Crystal; Space group; Theory; Result
γ-NiB4O7; -; r2SCAN+U shifted to the HSE06 gap; "n∞ 1.74; high-frequency dielectric constant ε∞ 3.02; refractive index at a wavelength of 589 nm 1.75; Δn (long-wavelength limit) 0.020; 589 nm birefringence 0.022; Abbe's number 78"
Fr2PtPo2; Immm; r2SCAN+rVV10 shifted to the HSE06 gap; "n∞ 2.78; high-frequency dielectric constant ε∞ 7.70; refractive index at a wavelength of 589 nm 3.66; Δn (long-wavelength limit) 0.816; 589 nm birefringence 1.980; lowest photon energy with direct absorption coefficient α_dir ≥ 1 μm⁻¹ 1.85 eV"
triclinic C12H8Cl5NO; P-1; r2SCAN+rVV10 shifted to the HSE06 gap; "n∞ 1.83; high-frequency dielectric constant ε∞ 3.33; refractive index at a wavelength of 589 nm 1.87; Δn (long-wavelength limit) 0.302; 589 nm birefringence 0.341; Abbe's number 22"
monoclinic Mg3MnSe4; P2/c; r2SCAN shifted to the HSE06 gap; "n∞ 2.51; high-frequency dielectric constant ε∞ 6.28; refractive index at a wavelength of 589 nm 2.65; Δn (long-wavelength limit) 0.003; 589 nm birefringence 0.005; lowest photon energy with direct absorption coefficient α_dir ≥ 1 μm⁻¹ 3.07 eV"
monoclinic Ag2InCl5; Cm; r2SCAN+rVV10 shifted to the HSE06 gap; "n∞ 1.87; high-frequency dielectric constant ε∞ 3.48; refractive index at a wavelength of 589 nm 1.91; Δn (long-wavelength limit) 0.098; 589 nm birefringence 0.107; Abbe's number 30"
GaNb4Te6Se2; Imm2; r2SCAN+rVV10 shifted to the HSE06 gap; "n∞ 3.92; high-frequency dielectric constant ε∞ 15.4; refractive index at a wavelength of 589 nm 3.36; Δn (long-wavelength limit) 0.235; 589 nm birefringence 0.283; lowest photon energy with direct absorption coefficient α_dir ≥ 1 μm⁻¹ 0.72 eV"
rhombohedral K3PdIn3O8; R-3m; r2SCAN shifted to the HSE06 gap; "n∞ 1.97; high-frequency dielectric constant ε∞ 3.88; refractive index at a wavelength of 589 nm 2.04; Δn (long-wavelength limit) 0.164; 589 nm birefringence 0.195; Abbe's number 19"
tetragonal Bi2CmO4At; P4/mmm; r2SCAN shifted to the HSE06 gap; "n∞ 2.50; high-frequency dielectric constant ε∞ 6.26; refractive index at a wavelength of 589 nm 2.71; Δn (long-wavelength limit) 0.137; 589 nm birefringence 0.239; lowest photon energy with direct absorption coefficient α_dir ≥ 1 μm⁻¹ 2.34 eV"